Calculated properties

At the r2SCAN level, tetragonal RhPd₂In₄ [#139] shows an average Bader charge of Rh of -0.76 e, an average Bader charge of Pd of -0.68 e and an average Bader charge of In of 0.53 e.